Simulation summary

molybdenum antimonide (Mo₂Sb₃) in C2/m, Sn_Sb center (site 3 of 3), 1 in every 18 substituted; r2SCAN+rVV10 (remark: doubtful: the average over energy may be far from the value at the Fermi level itself, and can even change the other way); density of states N(E) averaged over approximately E_F ± 0.4 eV: 0.447 states/eV per atom
(112̄0)-oriented trimagnesium dinitride surface in R3̄c, 5.4 Å slab; HSE06 hybrid DFT; E_vac − E_VBM: 3.21 eV
3R graphite (carbon), Se_C center, 1 in every 50 substituted; rVV10 (remark: doubtful: a reported test of magnetic order or of stability may not show what is said of it); substitutional energy: 5.61 eV
strontium molybdenum nickel phosphide (SrMoNiP₂) in I4̄m2; PBEsol+SOC; density of states N(E) averaged over approximately E_F ± 0.2 eV: 0.452 states/eV per atom
CaYPd6 in P4/mmm, neutral Y vacancy, 32-atom cell, from the pure elements; r2SCAN meta-GGA; energy of formation: 5.27 eV
zirconium niobium carbide (Zr₄NbC₅) in I4/mmm, Hf_Nb center, 1 in every 5 substituted; r2SCAN meta-GGA; density of states N(E) averaged over approximately E_F ± 0.4 eV: 0.188 states/eV per atom
Al₃In₂P₂Sb₃ in Imm2; SCAN+rVV10 (remark: doubtful); m_e*: 0.18 m_e
intermetallic La₄Cu₃Bi₈ in P4̄m2, V_Cu× center (site 1 of 3), 30-atom supercell; r2SCAN meta-GGA; avg. 1NN radial relaxation around the defect (+ outward, − inward): -0.061 angstrom; maximum host-atom displacement: 0.081 angstrom
GaAlPSb in P-4m2, S substituting for P (next to 4 Al), 1 in 8; r2SCAN meta-GGA; substitutional energy: 0.30 eV
(110)-oriented intermetallic Ta₅Mo₄Pt surface in P4/mmm, 4.6 Å slab; r2SCAN meta-GGA; theoretical energy gap: 0.00 eV
4H-niobium(IV) selenide in P6̄m2, Sn_Nb center (site 1 of 3), 1 in every 16 substituted; PET-MAD-S 1.6 (machine-learned potential) (remark: doubtful: it includes the strain energy of another functional's geometry); substitutional energy: 3.19 eV
SrCaSi in F-43m, neutral Ca-on-Sr antisite, 24-atom cell, from the pure elements; MACE-MPA-0+D3(BJ) (machine-learned potential); energy of formation: -0.13 eV
orthorhombic platinum monosilicide, Li_Pt center, 1 in every 16 substituted; HSE06 hybrid DFT (remark: doubtful: it includes the strain energy of another functional's geometry); substitutional energy: 1.35 eV
hafnium zirconium boride (HfZr₂B₆) in P6/mmm, Ti_Zr center, 1 in every 12 substituted; r2SCAN meta-GGA; density of states N(E) averaged over approximately E_F ± 0.4 eV: 0.097 states/eV per atom
Ba2GeBi2 in C2/m, Rb substituting for Ba (10-fold site), 1 in 12; r2SCAN+D3(BJ)-ATM; substitutional energy: 1.71 eV
NbW₃Se₇Te in P3m1; r2SCAN+D3(BJ); density of states N(E) averaged over approximately E_F ± 0.4 eV: 0.261 states/eV per atom
m-lanthanum orthoniobate, Se_Nb center, 1 in every 4 substituted; AM05 (remark: doubtful: it includes the strain energy of another functional's geometry); substitutional energy: 7.46 eV
ScPb2BiO6 in P21/c; HSE06 hybrid DFT; theoretical max. energy gap near E_F: 2.477 eV; theoretical E_gap (HOMO-LUMO): 2.477 eV
SrSiO3 in Pm-3m, Ir substituting for Si, 1 in 8; GGA-PBEsol; net spin magnetisation per cell: 1 μ_B
Au3Sn4 in C2/m, (100) surface, 7.5 Å film; WC (remark: doubtful: it includes the strain energy of another functional's geometry); surface energy γ: 0.97 J m⁻²
Sr2SbBr in R-3m, (11-20) surface, 4.7 Å film; HSE12; E_vac − E_VBM: 4.24 eV
cesium vanadium fluoride (Cs₂VF₆) in Fm3̄m, Fe_V center, 1 in every 4 substituted; r2SCAN+rVV10; net spin magnetisation per cell: 7 μ_B; maximum site-projected spin moment: 4.147 μ_B
Ru2CoNi2Al3 in R3m, neutral Co vacancy, 32-atom cell; HSE03; density of states N(E) averaged over approximately E_F ± 0.4 eV: 0.295 states/eV per atom; spin polarization near the Fermi level: -24.70 %; net spin magnetisation per cell: 10.39 μ_B; maximum site-projected spin moment: 2.408 μ_B
hafnium zinc nitride (Hf₃Zn₃N) in Fd3̄m; r2SCAN+D3(BJ); density of states N(E) averaged over approximately E_F ± 0.4 eV: 0.551 states/eV per atom